## C3H9Br2IS [C2/c], under 2 GPa
PBEsol results
remark: without LO-TO splitting
highest phonon wavenumber at q = 0 (without LO–TO splitting): 3095 cm-1

## Br4 Cl2 Cs2 Os1 [I4/mmm]
SevenNet-0 (machine-learned potential) results
remark: without LO-TO splitting
highest phonon wavenumber at q = 0 (without LO–TO splitting): 284 cm-1

## Co3 Pd1 Pt2 [P3m1]
PBEsol results
remark: without LO-TO splitting
highest phonon wavenumber at q = 0 (without LO–TO splitting): 294 cm-1

## Hg1 P2 [R3m]
rev-vdW-DF2 results
remark: without LO-TO splitting
highest phonon wavenumber at q = 0 (without LO–TO splitting): 519 cm-1

## C3H6Cl6Si3 [P-1], under 2 GPa
PET-OMat-S+D3(BJ) (machine-learned potential) results
remark: without LO-TO splitting
highest phonon wavenumber at q = 0 (without LO–TO splitting): 3069 cm-1

## ScMn2Ge4 [I4/mmm]
PBEsol results
remark: without LO-TO splitting
highest phonon wavenumber at q = 0 (without LO–TO splitting): 267 cm-1

## Br6 Cu2 Te1 [R-3]
MACE-MPA-0+D3(BJ) (machine-learned potential) results
remark: without LO-TO splitting
highest phonon wavenumber at q = 0 (without LO–TO splitting): 206 cm-1

## Sc2Ni9Ga [P4/mmm]
r2SCAN results
remark: doubtful; without LO-TO splitting
highest phonon wavenumber at q = 0 (without LO–TO splitting): 291 cm-1

## Co5GaAl4 [P4/mmm]
PBEsol results
remark: without LO-TO splitting
highest phonon wavenumber at q = 0 (without LO–TO splitting): 414 cm-1

## VWCN [P3m1]
PET-MAD-S 1.6 (machine-learned potential) results
remark: without LO-TO splitting
highest phonon wavenumber at q = 0 (without LO–TO splitting): 674 cm-1

## Ag2 Cu2 Pt3 [C2/m]
EAM (force field) results
remark: without LO-TO splitting
highest phonon wavenumber at q = 0 (without LO–TO splitting): 214 cm-1

## Al4 Fe5 V1 [P4/mmm]
SevenNet-l3i5 (machine-learned potential) results
remark: without LO-TO splitting
highest phonon wavenumber at q = 0 (without LO–TO splitting): 359 cm-1

## Co1 Fe1 Pd2 [P3m1]
EAM (force field) results
remark: without LO-TO splitting
highest phonon wavenumber at q = 0 (without LO–TO splitting): 273 cm-1

## Ba1 Si1 Zn2 [Cmcm]
PBEsol results
remark: without LO-TO splitting
highest phonon wavenumber at q = 0 (without LO–TO splitting): 288 cm-1

## CsGaCl3 [Fm-3m]
PBEsol results
remark: without LO-TO splitting
highest phonon wavenumber at q = 0 (without LO–TO splitting): 255 cm-1

## C18H12Br4 [P-1]
rVV10 results
remark: without LO-TO splitting
highest phonon wavenumber at q = 0 (without LO–TO splitting): 3128 cm-1

## Cl1 P1 Ta1 [Cm]
vdW-DF-C09 results
remark: without LO-TO splitting
highest phonon wavenumber at q = 0 (without LO–TO splitting): 458 cm-1

## C5 Mo2 Ta2 Zr1 [C2/m]
PET-OMat-S (machine-learned potential) results
remark: without LO-TO splitting
highest phonon wavenumber at q = 0 (without LO–TO splitting): 709 cm-1

## Al3 N1 P2 [P3m1]
PET-OMat-S (machine-learned potential) results
remark: without LO-TO splitting
highest phonon wavenumber at q = 0 (without LO–TO splitting): 657 cm-1

## C6H2B2Cl2O4 [P-1], under 1 GPa
r2SCAN+D3(BJ) results
remark: without LO-TO splitting
highest phonon wavenumber at q = 0 (without LO–TO splitting): 3263 cm-1

## O6 Ru1 Sr2 Zn1 [I4/m]
PBEsol results
remark: without LO-TO splitting
highest phonon wavenumber at q = 0 (without LO–TO splitting): 738 cm-1

## Ge3Si6C [Imm2]
PET-OMAD-S (machine-learned potential) results
remark: without LO-TO splitting
highest phonon wavenumber at q = 0 (without LO–TO splitting): 543 cm-1

## C10H7Sb3 [P-1]
rVV10 results
remark: without LO-TO splitting
highest phonon wavenumber at q = 0 (without LO–TO splitting): 3089 cm-1

## Au1 Co1 Ti4 [P4/mmm]
SevenNet-0 (machine-learned potential) results
remark: without LO-TO splitting
highest phonon wavenumber at q = 0 (without LO–TO splitting): 243 cm-1

## Pb1 S1 Se1 Zn1 [P63mc]
PBEsol results
remark: without LO-TO splitting
highest phonon wavenumber at q = 0 (without LO–TO splitting): 305 cm-1

## Cl4 H2 Si2 [P21/c], under 4 GPa
BLYP+D3(BJ) results
remark: without LO-TO splitting
highest phonon wavenumber at q = 0 (without LO–TO splitting): 2315 cm-1

## Co2 Fe3 Mn1 Ni2 [Amm2]
MEAM (force field) results
remark: without LO-TO splitting
highest phonon wavenumber at q = 0 (without LO–TO splitting): 280 cm-1

## HfSnSe4 [P-3m1], +1% biaxial strain in the (0001) plane
rev-vdW-DF2 results
remark: without LO-TO splitting
highest phonon wavenumber at q = 0 (without LO–TO splitting): 248 cm-1

## Au1 Cd1 Ga2 [Cmcm]
PET-OMat-S (machine-learned potential) results
remark: without LO-TO splitting
highest phonon wavenumber at q = 0 (without LO–TO splitting): 161 cm-1

## O2 Pb2 Se2 Zr1 [I4/mmm]
LDA results
remark: without LO-TO splitting
highest phonon wavenumber at q = 0 (without LO–TO splitting): 434 cm-1

## Ba2 Hg1 Mo1 O6 [Fm-3m]
PBEsol results
remark: without LO-TO splitting
highest phonon wavenumber at q = 0 (without LO–TO splitting): 800 cm-1

## Al1 Au3 Ga4 Sr2 [P-4m2]
SevenNet-l3i5 (machine-learned potential) results
remark: without LO-TO splitting
highest phonon wavenumber at q = 0 (without LO–TO splitting): 225 cm-1